Relaxed structures from a DFT study of interstitial O near the interface of amorphous Al2O3 on monolayer MoS2

They can include metastable forms and reference structures, such as a clean host or a free molecule. Learned potentials proposed many of the starting structures, and made any amorphous part.

A periodic cell (Al120H16Mo32O189S64, charge -1, net moment 1 μB), relaxed in HSE06+D3(BJ):
421
Lattice="12.6898 10.9897 0 -12.6898 10.9897 0 0 0 19.6064" pbc="T T T"
S 0.355 1.739 1.626
S -4.391 4.468 1.568
S -1.208 4.469 1.564
S 1.953 4.467 1.591
S 5.131 4.471 1.571
S -5.977 7.214 1.577
S -2.811 7.226 1.566
S 0.377 7.216 1.55
S 3.557 7.209 1.566
S 6.721 7.216 1.58
S -10.714 9.957 1.589
S -7.552 9.96 1.573
S -4.391 9.965 1.574
S -1.245 9.97 1.581
S 1.976 9.958 1.582
S 5.141 9.959 1.574
S 8.302 9.957 1.579
S 11.45 9.961 1.586
S -9.136 12.717 1.572
S -5.972 12.716 1.57
S -2.806 12.72 1.583
S 0.348 12.735 1.627
S 3.552 12.717 1.572
S 6.716 12.711 1.572
S 9.889 12.709 1.577
S -4.389 15.468 1.574
S -1.214 15.465 1.574
S 1.949 15.46 1.595
S 5.127 15.456 1.573
S -2.814 18.216 1.574
S 0.375 18.209 1.56
S 3.553 18.198 1.571
Mo -2.798 3.564 3.106
Mo 0.367 3.573 3.137
Mo 3.548 3.555 3.116
Mo -4.388 6.297 3.106
Mo -1.212 6.307 3.089
Mo 1.962 6.307 3.102
Mo 5.134 6.298 3.113
Mo -9.129 9.035 3.112
Mo -5.969 9.048 3.115
Mo 0.355 9.044 3.092
Mo 3.559 9.034 3.107
Mo 6.721 9.044 3.121
Mo 9.883 9.047 3.127
Mo -2.809 9.052 3.119
Mo -10.722 11.805 3.11
Mo -7.556 11.797 3.109
Mo -4.395 11.796 3.111
Mo -1.226 11.794 3.126
Mo 1.962 11.805 3.105
Mo 5.131 11.794 3.11
Mo 8.298 11.791 3.109
Mo 11.469 11.788 3.123
Mo -5.974 14.547 3.111
Mo 3.544 14.543 3.118
Mo 6.715 14.542 3.113
Mo -2.805 14.56 3.117
Mo 0.365 14.564 3.141
Mo -4.389 17.293 3.122
Mo -1.218 17.305 3.098
Mo 1.959 17.297 3.109
Mo 5.13 17.282 3.116
Mo 0.359 20.035 3.103
S -4.384 4.467 4.649
S -1.224 4.504 4.637
S -2.794 7.214 4.637
S 0.37 7.219 4.633
S 1.947 9.948 4.596
S -10.736 9.951 4.61
S -9.136 12.709 4.641
S -2.814 12.723 4.647
S 3.547 12.705 4.641
S 9.886 12.72 4.635
S -1.224 15.499 4.638
S 0.368 18.211 4.643
S 0.375 1.725 4.657
S 1.966 4.488 4.657
S 5.134 4.468 4.654
S -5.971 7.212 4.65
S 3.548 7.211 4.651
S 6.716 7.212 4.663
S -7.555 9.966 4.652
S -4.39 9.967 4.659
S -1.214 9.958 4.651
S 5.131 9.963 4.653
S 8.301 9.965 4.665
S 11.477 9.957 4.66
S -5.976 12.715 4.651
S 0.372 12.715 4.659
S 6.715 12.709 4.651
S -4.395 15.463 4.657
S 1.963 15.476 4.663
S 5.131 15.451 4.656
S -2.798 18.204 4.657
S 3.546 18.199 4.655
H 1.976 10.565 6.599
H -10.713 10.668 6.629
H -4.329 6.912 6.775
H 8.894 12.57 6.952
H -3.437 12.72 7.032
O -1.249 3.46 7.293
H 3.201 13.318 7.349
O -1.019 14.374 7.263
O 2.293 2.616 7.395
H -9.438 13.284 7.358
O 2.227 13.598 7.382
O -2.703 15.751 7.369
O 2.306 10.839 7.464
O -10.421 10.915 7.514
O -0.996 6.468 7.734
O -4.158 6.827 7.719
O -2.099 9.042 7.665
O 10.532 9.228 7.707
O -1.027 17.719 7.688
O -4.19 18.023 7.719
O -0.354 0.65 7.827
O 9.361 12.568 7.785
O 4.707 13.009 7.785
O -7.893 13.058 7.797
H -3.409 15.23 7.77
O 0.773 8.832 7.883
O -0.291 11.542 7.861
O -3.093 12.695 7.926
O 0.749 19.897 7.895
O 6.58 15.546 8.009
O -5.939 15.58 8.029
Al -0.924 15.975 8.015
O 0.963 16.32 8.035
Al -1.555 1.971 8.052
O 3.955 4.813 8.075
O 1.133 5.299 8.069
O 3.796 15.773 8.106
Al -2.594 18.594 8.141
Al -0.608 4.771 8.185
Al -2.417 7.446 8.19
Al -0.674 9.797 8.245
Al 1.387 12.231 8.233
Al 1.307 1.338 8.274
Al 0.791 7.082 8.324
O 2.756 7.537 8.337
Al -1.259 12.986 8.285
Al 0.695 18.123 8.29
O 2.732 18.572 8.308
Al -0.694 20.87 8.257
Al 2.333 4.083 8.427
O -8.072 9.921 8.409
O 4.567 9.892 8.444
Al -7.326 14.629 8.405
Al 5.197 14.586 8.405
Al 2.538 9.327 8.492
Al -10.223 9.362 8.484
Al 2.112 15.063 8.454
Al -5.439 17.163 8.52
Al -5.586 6.054 8.607
O -7.083 7.127 8.584
O 5.644 7.153 8.585
Al -7.45 11.611 8.679
Al 5.17 11.596 8.714
Al 4.03 6.425 8.778
Al 3.939 17.401 8.758
O -5.778 12.063 9.121
O 6.835 12.086 9.15
O 0.45 13.634 9.217
O 0.529 2.759 9.255
Al -7.166 8.728 9.356
Al 5.548 8.724 9.371
Al -4.055 12.388 9.419
Al 8.58 12.417 9.41
O -10.37 12.104 9.718
O 2.389 12.067 9.674
O -1.972 1.928 9.789
O -1.135 15.807 9.81
O -1.074 4.7 9.9
O -2.558 7.124 9.89
O -2.537 18.254 9.895
O 0.246 7.255 10.024
O -0.661 9.856 10.026
O -1.808 12.903 10.005
O 0.262 18.296 10.022
O 2.748 3.803 10.113
O 2.562 14.741 10.139
O -0.621 20.952 10.053
O -5.802 9.341 10.237
O 2.164 9.624 10.246
O -3.285 10.989 10.16
O 9.327 11.01 10.185
O -7.348 14.409 10.202
O 5.213 14.358 10.193
O -5.093 6.169 10.303
O 6.869 9.373 10.273
O -10.515 9.661 10.254
O -5.071 17.194 10.309
O 3.759 6.168 10.535
O 4.868 11.517 10.524
O -7.794 11.567 10.478
O 3.693 17.141 10.516
Al 1.728 2.505 10.641
Al 1.599 13.327 10.65
O -4.608 13.556 10.641
O 8.024 13.575 10.646
Al -0.842 3.048 10.683
Al -1.137 6.285 10.738
Al -0.916 14.299 10.694
Al -1.164 17.393 10.704
Al -1.432 11.243 10.836
Al 11.091 11.262 10.787
Al -6.424 12.924 10.844
O -8.039 8.571 10.88
O 4.647 8.58 10.886
Al 0.586 8.803 10.914
Al -9.518 11.143 10.926
Al 6.215 12.914 10.855
Al 0.586 19.824 10.912
Al 3.137 11.101 10.96
Al 4.08 4.476 11.116
Al -4.438 10.074 11.061
Al 8.213 10.089 11.119
Al 3.964 15.424 11.085
Al -3.728 7.087 11.296
Al -3.735 18.128 11.268
O -0.182 1.211 11.393
O 0.198 11.854 11.409
Al 3.438 7.559 11.635
Al 3.427 18.54 11.619
Al -7.027 9.951 11.723
Al 5.634 9.96 11.73
O 0.606 3.316 11.827
Al -5.849 5.6 11.777
O -3.502 8.789 11.795
O 9.157 8.819 11.842
O 0.488 14.204 11.834
Al -5.809 16.602 11.768
O -2.083 3.434 12.043
O -5.59 11.154 11.978
O 7.06 11.176 12.01
O -2.117 14.552 12.034
O -2.443 6.152 12.085
O 1.772 7.907 12.136
O 2.619 12.645 12.148
O -10.085 12.67 12.127
Al -3.816 14.118 12.075
Al 8.868 14.104 12.066
O -2.427 17.235 12.086
O 1.777 18.92 12.136
O -0.108 16.674 12.229
O 5.364 4.979 12.31
O -0.112 5.7 12.272
O -0.615 8.425 12.342
O 5.318 15.946 12.264
O -0.615 19.421 12.324
O 3.911 10.333 12.436
O -8.743 10.381 12.397
O -2.041 10.807 12.505
O 10.602 10.804 12.504
O 2.92 4.391 12.637
O -6.763 13.267 12.604
O 5.877 13.273 12.615
O 2.874 15.359 12.622
O -4.968 4.308 12.667
O -4.924 6.776 12.719
O 7.766 6.792 12.738
O -4.953 15.303 12.678
Al 0.717 1.619 12.87
Al 0.772 12.514 12.922
Al -2.147 9.086 12.977
Al -2.146 20.079 13.002
Al 1.039 4.463 13.106
Al -1.71 4.873 13.067
Al 0.466 7.168 13.138
Al 1.007 15.41 13.079
Al -1.722 15.958 13.081
Al 0.469 18.147 13.106
O -6.456 9.019 13.156
O 6.227 9.036 13.173
O -3.824 12.789 13.197
O 8.826 12.789 13.204
O 4.027 7.146 13.319
O 4.025 18.121 13.298
Al -5.564 12.235 13.592
Al 7.092 12.24 13.604
Al -9.483 13.708 13.612
Al 3.214 13.697 13.603
O -11.305 11.046 13.684
Al -2.341 12.022 13.712
Al 10.333 12.043 13.69
Al -6.565 14.802 13.674
Al 6.093 14.802 13.664
Al -9.562 10.842 13.82
O 1.435 11.024 13.817
Al 3.168 10.838 13.881
Al 3.424 5.601 14.004
Al 3.397 16.582 13.986
O -0.679 1.557 14.093
O 1.49 2.873 14.134
Al -4.543 5.691 14.066
O 1.588 5.891 14.142
Al -7.764 8.41 14.126
Al 4.931 8.419 14.148
O -0.669 12.534 14.084
O 1.487 13.846 14.127
Al -4.557 16.722 14.093
O 1.57 16.864 14.116
O -0.48 4.346 14.312
O -3.024 4.747 14.283
O -0.492 15.34 14.296
O -3.023 15.808 14.299
O -3.194 8.654 14.434
O 4.37 3.867 14.472
O 9.483 8.64 14.457
O 4.345 14.879 14.458
O -8.965 12.283 14.635
O -0.584 18.138 14.641
O -0.581 7.157 14.677
Al -5.178 9.142 14.724
Al 7.505 9.151 14.733
O 3.76 12.298 14.657
O -5.709 10.901 14.768
O 6.961 10.91 14.789
O -5.778 13.598 14.801
O 6.876 13.606 14.805
O -6.102 16.228 14.804
O 6.582 16.236 14.774
O -9.021 9.513 14.874
O 3.692 9.514 14.939
O -0.966 20.756 14.905
O -0.951 9.769 14.975
Al -12.419 10.97 15.041
Al 0.293 10.95 15.129
O -2.895 11.42 15.213
O 9.797 11.43 15.201
Al -0.077 2.834 15.386
Al -0.081 13.827 15.373
O 6.051 8.245 15.475
O -6.648 8.255 15.459
Al 0.076 16.64 15.641
Al 0.074 5.643 15.664
O -4.176 6.55 15.661
Al -2.517 7.122 15.718
O -4.194 17.549 15.713
Al -2.535 18.119 15.736
O 3.672 5.852 15.802
O 3.657 16.853 15.784
Al -2.755 4.339 16.012
Al -0.131 8.383 16.007
Al -2.627 9.794 16.01
Al 10.058 9.8 15.994
Al -2.752 15.343 16.015
Al -0.132 19.383 15.951
O 1.184 20.625 16.113
O 0.543 1.29 16.229
O -1.861 2.816 16.236
Al 4.464 4.323 16.227
O 1.184 9.623 16.215
O -1.868 13.809 16.217
Al 4.452 15.328 16.216
O 0.532 12.299 16.265
O -1.661 5.662 16.381
O -4.421 9.615 16.392
O 8.27 9.63 16.4
Al -8.585 12.421 16.375
Al 4.111 12.437 16.403
O -1.653 16.665 16.386
O 0.701 4.114 16.478
Al -5.562 5.509 16.547
Al -9.788 9.53 16.454
Al 2.913 9.534 16.513
O 0.7 15.114 16.46
O 0.989 6.997 16.616
Al -5.592 11.007 16.604
Al 7.095 11.015 16.62
Al -5.635 13.738 16.56
Al 7.046 13.746 16.563
Al -5.559 16.491 16.576
O 0.989 18.007 16.581
Al -2.818 12.386 16.672
Al 9.875 12.381 16.668
O -1.769 19.339 16.743
O 3.391 3.009 16.801
O -4.329 4.131 16.754
O -1.788 8.332 16.765
O -6.931 12.293 16.84
O 3.388 14.015 16.806
O -4.319 15.112 16.765
O 5.762 12.307 16.875
O -6.746 15.065 17.04
O 5.935 15.084 17.021
Al 2.665 6.609 17.093
Al -7.089 8.08 17.145
O -4.51 12.423 17.125
O 8.184 12.434 17.122
Al 2.656 17.615 17.072
Al 5.605 8.07 17.162
O -9.65 11.182 17.174
O 3.037 11.203 17.204
O -9.025 8.148 17.268
O 3.669 8.134 17.304
O -2.111 10.99 17.484
O 10.585 10.983 17.469
Al 2.007 3.818 17.599
O 6.351 6.643 17.648
O -6.327 6.658 17.622
Al 2 14.831 17.593
O -6.704 9.779 17.666
O 5.981 9.776 17.674
Al -11.297 11.771 17.652
Al 1.394 11.8 17.687
H 11.363 10.839 18.032
H -1.333 10.865 18.053
O 2.649 5.285 18.189
O 2.637 16.301 18.179
H -7.221 10.218 18.344
H 5.499 10.198 18.388
O 1.568 2.352 18.544
O -12.322 10.807 18.631
O 1.568 13.379 18.559
O 0.358 10.863 18.683
H 0.632 10.109 19.2
H 0.658 21.12 19.238
H 1.037 2.358 19.355
H 1.036 13.393 19.37

A periodic cell (Al120H16Mo32O189S64, charge -2), relaxed in HSE06+D3(BJ):
421
Lattice="12.6898 10.9897 0 -12.6898 10.9897 0 0 0 19.6064" pbc="T T T"
S 0.388 1.733 1.648
S -4.36 4.462 1.596
S -1.176 4.463 1.588
S 1.99 4.462 1.617
S -5.946 7.209 1.606
S -2.78 7.222 1.591
S 0.411 7.211 1.574
S 3.594 7.205 1.596
S 6.757 7.212 1.62
S -10.684 9.95 1.614
S -7.518 9.958 1.601
S -4.358 9.964 1.603
S -1.213 9.97 1.607
S 2.008 9.956 1.606
S 5.177 9.954 1.608
S 8.332 9.95 1.617
S 11.478 9.952 1.616
S -9.1 12.713 1.6
S -5.937 12.717 1.606
S -2.772 12.722 1.616
S 3.583 12.714 1.603
S 6.748 12.705 1.605
S 9.918 12.702 1.605
S -7.52 15.457 1.607
S -4.354 15.468 1.619
S -1.182 15.464 1.614
S 1.978 15.455 1.63
S 5.157 15.451 1.606
S -2.784 18.211 1.617
S 0.402 18.201 1.594
S 3.583 18.19 1.601
S 0.381 12.738 1.658
Mo -2.765 3.559 3.132
Mo 3.581 3.55 3.145
Mo -4.355 6.292 3.132
Mo -1.179 6.303 3.111
Mo 1.995 6.303 3.128
Mo 5.168 6.294 3.149
Mo -9.097 9.03 3.138
Mo -5.936 9.045 3.143
Mo -2.776 9.049 3.144
Mo 0.387 9.039 3.114
Mo 3.591 9.031 3.135
Mo -10.69 11.8 3.134
Mo -7.523 11.792 3.139
Mo -4.36 11.793 3.143
Mo 1.992 11.802 3.134
Mo 5.161 11.79 3.143
Mo 8.33 11.785 3.143
Mo 11.502 11.782 3.148
Mo 6.747 14.538 3.144
Mo -1.186 17.301 3.139
Mo 1.99 17.293 3.142
Mo 5.161 17.278 3.146
Mo 0.389 20.029 3.131
Mo 0.401 3.568 3.16
Mo 6.753 9.04 3.161
Mo 9.915 9.044 3.166
Mo -1.191 11.792 3.155
Mo -5.939 14.543 3.152
Mo 3.574 14.539 3.151
Mo -2.768 14.558 3.157
Mo 0.395 14.563 3.181
Mo -4.357 17.292 3.168
S -10.704 9.945 4.633
S 1.976 9.941 4.62
S 0.408 1.72 4.681
S -4.349 4.463 4.677
S -1.19 4.501 4.659
S 1.996 4.483 4.683
S -5.937 7.209 4.678
S -2.759 7.209 4.661
S 0.402 7.215 4.657
S 3.577 7.208 4.681
S 6.745 7.21 4.707
S -7.523 9.96 4.679
S -4.355 9.962 4.688
S -1.18 9.952 4.677
S 5.159 9.959 4.687
S 8.334 9.962 4.706
S -9.105 12.703 4.669
S -5.942 12.707 4.686
S -2.776 12.718 4.678
S 0.404 12.71 4.693
S 3.576 12.699 4.673
S 6.746 12.705 4.684
S 9.923 12.716 4.662
S 5.162 15.448 4.687
S -7.527 15.453 4.69
S -4.358 15.458 4.702
S -1.193 15.497 4.686
S 1.995 15.473 4.7
S -2.764 18.206 4.702
S 0.403 18.21 4.679
S 3.578 18.197 4.685
S -1.179 20.944 4.693
H -10.733 10.649 6.643
H 1.896 10.577 6.623
H -4.363 6.946 6.78
H 8.876 12.542 6.95
H -3.526 12.906 7.036
O -0.999 14.368 7.233
O -1.262 3.442 7.296
O 2.255 2.6 7.394
H -9.475 13.279 7.353
H 3.204 13.302 7.368
O 2.236 13.587 7.393
O 2.259 10.849 7.473
O -10.418 10.919 7.513
O -2.746 16.396 7.533
H -3.511 15.825 7.555
O -0.886 17.751 7.617
O -2.167 20.068 7.625
O -1.024 6.466 7.724
O -4.174 6.836 7.718
O 8.234 7.357 7.749
O -2.129 9.048 7.661
O -0.386 0.607 7.831
O 9.346 12.562 7.782
O 4.718 13.007 7.793
O -7.907 13.079 7.787
O 0.728 8.839 7.875
O -0.318 11.554 7.866
O -3.144 12.693 7.887
Al -0.995 15.981 7.918
O 0.771 19.902 7.916
Al -1.566 1.944 8.047
O 6.599 15.537 8.009
O -5.999 15.653 7.965
O 1.036 16.325 8.044
Al -2.681 18.377 7.994
O 3.894 4.813 8.072
O 1.1 5.293 8.073
O 3.821 15.759 8.12
Al -0.638 4.768 8.178
Al -2.438 7.451 8.186
Al -0.708 9.815 8.24
Al -1.314 13.014 8.196
Al -0.751 20.77 8.232
Al 1.276 1.306 8.277
Al 0.76 7.087 8.318
O 2.688 7.541 8.328
Al 1.355 12.255 8.258
Al 0.733 18.101 8.285
O 2.77 18.592 8.321
Al 2.285 4.061 8.434
O -8.068 9.938 8.404
O 4.522 9.904 8.447
Al 5.209 14.583 8.415
Al -7.352 14.666 8.377
Al 7.158 6.262 8.482
Al 2.494 9.337 8.489
Al -10.233 9.368 8.495
Al 2.109 15.046 8.473
Al -5.593 6.052 8.609
O -7.081 7.126 8.587
O 5.53 7.158 8.59
Al -7.464 11.631 8.671
Al 5.156 11.594 8.727
Al 3.945 6.421 8.783
Al 3.938 17.389 8.762
O -5.795 12.085 9.115
O 6.826 12.082 9.161
O 0.514 2.747 9.255
Al -7.18 8.733 9.347
O 0.502 13.647 9.262
Al 5.507 8.726 9.357
Al -4.066 12.411 9.399
Al 8.572 12.417 9.406
O -10.386 12.094 9.716
O 2.399 12.053 9.681
O -1.98 1.922 9.787
O -1.093 15.793 9.761
O -2.556 18.177 9.801
O -1.091 4.696 9.896
O -2.572 7.117 9.885
O -1.795 12.899 9.949
O 0.223 7.255 10.023
O -0.69 9.852 10.021
O 0.273 18.293 10.024
O -0.657 20.924 10.034
O 2.728 3.788 10.118
O -3.3 11.007 10.139
O -5.815 9.351 10.228
O 2.137 9.613 10.25
O 9.319 11.006 10.162
O -7.355 14.444 10.178
O 5.243 14.362 10.205
O 2.61 14.732 10.157
O -5.099 6.163 10.305
O 6.818 9.387 10.263
O -10.519 9.665 10.269
O -5.118 17.19 10.268
O 3.691 6.171 10.542
O 4.863 11.511 10.539
O -7.807 11.592 10.47
O 3.709 17.141 10.527
Al 1.712 2.488 10.642
O -4.618 13.567 10.629
O 8.028 13.573 10.646
Al -0.867 14.285 10.623
Al -1.172 17.366 10.617
Al -0.854 3.044 10.676
Al -1.153 6.281 10.733
Al 1.643 13.333 10.663
Al 11.084 11.248 10.768
Al -1.44 11.263 10.811
Al -6.436 12.954 10.817
O -8.046 8.58 10.879
O 4.616 8.582 10.885
Al 0.555 8.807 10.913
Al -9.521 11.143 10.924
Al 6.221 12.906 10.86
Al 0.572 19.82 10.9
Al -4.446 10.087 11.038
Al 3.131 11.08 10.961
Al 4.059 4.484 11.107
Al 8.192 10.077 11.069
Al 3.985 15.426 11.095
Al -3.736 18.094 11.171
Al -3.74 7.084 11.29
O -0.185 1.189 11.391
O 0.188 11.83 11.417
Al 3.406 7.571 11.637
Al 3.42 18.545 11.617
Al -7.025 9.953 11.718
Al 5.628 9.957 11.718
Al -5.823 16.604 11.738
O 0.591 3.304 11.828
Al -5.847 5.59 11.78
O -3.522 8.791 11.769
O 9.142 8.79 11.752
O 0.502 14.188 11.839
O -2.085 3.433 12.039
O -5.59 11.152 11.976
O 7.068 11.171 12.001
Al -3.802 14.13 12.048
O -2.097 14.543 11.985
O -2.416 17.241 12.036
O -2.455 6.147 12.082
O 1.742 7.916 12.146
O -10.095 12.666 12.128
Al 8.87 14.095 12.067
O 1.772 18.919 12.142
O 2.627 12.636 12.162
O -0.101 16.666 12.222
O 5.348 4.989 12.296
O -0.123 5.695 12.27
O -0.645 8.418 12.339
O 5.325 15.942 12.282
O -0.617 19.437 12.328
O 3.902 10.318 12.442
O -8.733 10.391 12.397
O -2.063 10.814 12.485
O 10.583 10.782 12.488
O 2.905 4.391 12.636
O -6.771 13.276 12.582
O 5.887 13.268 12.62
O -4.959 15.304 12.65
O 2.878 15.36 12.634
O -4.96 4.303 12.671
O -4.927 6.772 12.72
O 7.773 6.788 12.693
Al 0.71 1.605 12.87
Al -2.177 9.095 12.947
Al 0.765 12.514 12.914
Al -2.196 20.041 12.914
Al -1.709 15.954 13.028
Al 1.029 4.456 13.103
Al -1.715 4.869 13.064
Al 0.44 7.168 13.136
Al 1.005 15.408 13.074
Al 0.451 18.149 13.09
O -6.454 9.018 13.151
O 6.224 9.033 13.161
O -3.823 12.808 13.184
O 8.835 12.781 13.203
O 4.006 7.154 13.319
O 4.022 18.122 13.3
Al -5.565 12.243 13.568
Al 7.101 12.233 13.598
Al -9.489 13.71 13.606
Al 3.211 13.698 13.612
Al -6.567 14.81 13.65
O -11.3 11.042 13.694
Al -2.345 12.029 13.694
Al 10.335 12.014 13.685
Al 6.099 14.795 13.671
Al -9.556 10.844 13.82
O 1.431 11.025 13.823
Al 3.162 10.845 13.882
Al 3.411 5.605 13.998
Al 3.389 16.585 13.989
Al -4.55 16.724 14.047
O -0.681 1.545 14.095
O 1.484 2.869 14.133
Al -4.537 5.69 14.065
O 1.571 5.889 14.144
Al -7.76 8.41 14.121
Al 4.922 8.429 14.135
O -0.67 12.526 14.085
O 1.487 13.843 14.134
O 1.561 16.861 14.126
O -0.485 4.34 14.311
O -3.02 4.744 14.287
O -0.496 15.334 14.283
O -3.013 15.81 14.253
O -3.207 8.675 14.414
O 9.487 8.656 14.41
O 4.368 3.872 14.459
O 4.352 14.873 14.465
O -8.966 12.289 14.633
O -0.594 18.146 14.639
O -0.603 7.152 14.681
Al 7.506 9.146 14.715
Al -5.177 9.152 14.707
O 3.759 12.299 14.664
O -5.709 10.911 14.753
O 6.958 10.905 14.781
O -5.786 13.603 14.779
O 6.888 13.601 14.807
O -6.095 16.236 14.774
O 6.592 16.232 14.78
O -9.008 9.519 14.876
O 3.689 9.522 14.942
O -0.949 9.77 14.983
O -0.954 20.776 14.973
Al -12.401 10.97 15.061
Al 0.286 10.96 15.129
O -2.897 11.422 15.197
O 9.791 11.427 15.203
Al -0.076 2.83 15.384
Al -0.077 13.83 15.364
O 6.045 8.247 15.46
O -6.641 8.254 15.451
Al 0.083 16.64 15.621
Al 0.079 5.639 15.659
O -4.162 6.549 15.658
Al -2.498 7.107 15.714
O -4.18 17.556 15.665
Al -2.51 18.108 15.693
O 3.665 5.851 15.797
O 3.658 16.85 15.787
Al -2.749 4.331 16.015
Al -0.135 8.39 16.008
Al -2.631 9.793 15.991
Al 10.067 9.793 15.98
Al -2.744 15.341 15.971
Al -0.132 19.39 15.963
O 1.205 20.623 16.131
O 0.558 1.297 16.238
O -1.856 2.809 16.242
Al 4.472 4.326 16.21
O 1.182 9.628 16.226
O -1.866 13.808 16.198
Al 4.457 15.326 16.217
O 0.53 12.303 16.269
O -1.651 5.65 16.391
O -4.424 9.623 16.382
O 8.273 9.619 16.38
Al -8.58 12.429 16.371
Al 4.112 12.437 16.407
O -1.648 16.653 16.363
O 0.707 4.113 16.474
Al -5.552 5.507 16.547
Al -9.769 9.534 16.458
Al 2.912 9.537 16.514
Al -5.628 13.748 16.535
O 0.703 15.115 16.453
Al -5.544 16.502 16.538
O 0.988 7.002 16.608
Al -5.59 11.016 16.588
Al 7.102 11.008 16.608
Al 7.05 13.741 16.564
O 0.988 18.007 16.579
Al -2.815 12.387 16.653
Al 9.876 12.373 16.668
O -4.312 15.118 16.724
O -1.784 19.32 16.736
O 3.4 3.018 16.799
O -4.323 4.128 16.759
O -1.796 8.33 16.76
O -6.926 12.302 16.83
O 3.391 14.017 16.814
O 5.765 12.302 16.874
O -6.736 15.076 17.017
O 5.94 15.083 17.023
Al 2.663 6.612 17.09
Al -7.078 8.08 17.138
Al 5.611 8.07 17.147
O -4.507 12.433 17.107
O 8.184 12.428 17.123
Al 2.654 17.616 17.071
O -9.635 11.188 17.18
O 3.038 11.205 17.211
O -9.014 8.145 17.267
O 3.671 8.134 17.3
O -2.113 10.993 17.471
O 10.576 10.977 17.48
Al 2.013 3.822 17.597
O 6.369 6.647 17.623
O -6.314 6.661 17.619
Al 1.997 14.833 17.591
O -6.704 9.785 17.654
O 5.99 9.773 17.668
Al -11.283 11.773 17.66
Al 1.392 11.802 17.689
H 11.357 10.838 18.037
H -1.34 10.867 18.045
O 2.639 5.295 18.193
O 2.631 16.305 18.182
H -7.223 10.224 18.33
H 5.501 10.199 18.374
O 1.585 2.357 18.55
O -12.308 10.814 18.644
O 1.568 13.383 18.562
O 0.36 10.87 18.697
H 0.636 10.118 19.215
H 0.67 21.13 19.254
H 1.064 2.361 19.367
H 1.049 13.395 19.382
